DFT results

When CaNiIn₂(001) (Cmcm, No. 63) (7.5 Å slab) is calculated with HSEsol, the theoretical band gap is 0.00 eV.
We ran r2SCAN+SOC on Sr₃MgIn₂(110) (P4/mmm, No. 123) (11.5 Å slab) and found that its theoretical band gap is 0.00 eV.
We ran HSE12s on Ni₃CuAl₂(100) (Cmmm, No. 65) (3.5 Å slab) and found that its theoretical band gap is 0.00 eV.
We ran HSE on MnCo₃(100) (I4/mmm, No. 139) (3.5 Å slab) and found that its theoretical band gap is 0.00 eV.
We ran optB86b-vdW on YCu₄P₂(001) (P4₂/mnm, No. 136) (3.7 Å slab) and found that its theoretical band gap is 0.00 eV.
We ran mBEEF on BaAs₃ (C2/m, No. 12) and found that its theoretical band gap is 0.91 eV.
When Ni₆SnSe₂(100) (I4mm, No. 107) (3.6 Å slab) is calculated with SOGGA, the theoretical band gap is 0.00 eV.
We ran HSE on K₂AuCoO₄ (Amm2, No. 38) and found that its theoretical band gap is 3.69 eV.
When the (010) surface of Hf6CoPd2 (Amm2) (6.9 Å film) is calculated with HSE, the theoretical band gap is 0.00 eV.
We ran HISS on Mo₄Cr₃ (I4/mmm, No. 139) and found that its theoretical band gap is 0.00 eV.
We ran HSE12s on ScIn₃AlN₅ (Imm2, No. 44) and found that its theoretical band gap is 1.71 eV.
We ran r2SCAN+rVV10 on MgNiP (P4/nmm, No. 129) and found that its theoretical band gap is 0.00 eV.
We ran HSE on BaSr₂Pd (Cmcm, No. 63) and found that its theoretical band gap is 0.00 eV.
We ran HSEsol on Tl₃SeF(010) (P2₁/m, No. 11) (8.5 Å slab) and found that its theoretical band gap is 2.21 eV.
When the (100) surface of Ni3Al2 (Fdd2) (8.4 Å film) is calculated with HSE, the theoretical band gap is 0.00 eV.
We ran r²SCAN on the (11-20) surface of Ga2BP3 (P3m1) (3.6 Å film) and found that its theoretical band gap is 2.08 eV.